With transition-state theory on optB88-vdW//r2SCAN+rVV10 (no better than guessing on published processes), we obtain for the initial uptake of MoF6 with no inhibitor on clean Mo(110) vs. amorphous TiO2 with 4.1 OH/nm² (precursor at 10 Pa) (remark: r2SCAN+rVV10 missed its lab check on sticking probabilities; first steps on ideal surfaces, not a film's selectivity; one patch of a glass that a learned potential made; this approach missed its lab check on selectivity; uptake on Mo(110) may be too high; uptake on TiO2 may be too high) a log10 of the uptake selectivity for Mo(110) over TiO2 (ratio of rates) at 550 °C of 3.2.